Simulation summary

r2SCAN gives La2CoNiO6 (R-3) an a of 5.478 angstrom, a c-axis lattice parameter of 13.10 angstrom, a density of 7.193 g/cm3, a mean NN distance of 2.013 angstrom, a shortest Co–neighbor distance in the first coordination shell of 1.896 angstrom and a largest Co–ligand distance in the first coordination shell of 1.896 angstrom.